DFT results

HSE06 gives MgY2 [I4/mmm] (+2.25% biaxial strain in the (100) plane, other dimensions held) a density of states N(E) averaged over approximately EF ± 0.2 eV of 0.852 states/eV per atom, a mean Fermi speed of 2.989 10⁵ m/s, a strain-induced change in total energy of 8.904 meV atom⁻¹ and a direction-averaged in-plane stress σip (positive for tension) of 2.021 GPa. r²SCAN+SOC predicts that CuAl2-type AgIn2 (-1.5% [001] uniaxial strain) has a density of states N(E) averaged over approximately EF ± 0.2 eV of 0.387 states/eV per atom. optB86b-vdW predicts that CrCo2Sn [Fm-3m, #225] (at the lattice parameters of CrRh2Sn) has a density of states N(E) averaged over approximately EF ± 0.2 eV of 0.816 states/eV per atom, a mean Fermi speed of 1.776 10⁵ m/s, a spin polarization near the Fermi level of 78.26 % and a highest spin moment of any atom of 2.474 Bohr magnetons. WC gives Pd7In [I4/mmm, #139] a density of states N(E) averaged over approximately EF ± 0.2 eV of 1.281 states/eV per atom. HSE06 gives FePdNi [C2/m, #12] (remark: doubtful: it relaxed to a cell whose proportions differ from the given one's by over 8%) a density of states N(E) averaged over approximately EF ± 0.2 eV of 0.224 states/eV per atom, a spin polarization near the Fermi level of 1.31 % and a highest spin moment of any atom of 3.582 Bohr magnetons. r²SCAN predicts that CoCN2 (cobalt carbodiimide) [P63/mmc, #194] has a density of states N(E) averaged over approximately EF ± 0.2 eV of 0.336 states/eV per atom, a modulus of rigidity (Hill average) of 74.70 GPa, an isotropic Young's modulus in the Voigt–Reuss–Hill (VRH) scheme of 196.4 GPa, an elastic tensor component C11 of 232.7 GPa, an elastic tensor component C12 of 83.69 GPa and an elastic tensor component C13 of 136.2 GPa. PBEsol predicts that Ni3Au2Zn3 [P-4m2] (+0.75% uniaxial strain along [001]) has a density of states N(E) averaged over approximately EF ± 0.2 eV of 0.403 states/eV per atom, a strain-induced change in total energy of 0.250 meV atom⁻¹ and a stress along the uniaxial loading direction (positive for tension) of 0.741 GPa. LDA (VWN) gives Au3Cu7 [C2/m] a density of states N(E) averaged over approximately EF ± 0.2 eV of 0.286 states/eV per atom.